GaAl6P4As3 (R3m); SCAN+rVV10 (remark: doubtful: it includes the strain energy of another functional's geometry); E_f -0.62 eV atom⁻¹
CaLaYAg (P4mm); PET-OMat-S (machine-learned potential); incompressibility 28 GPa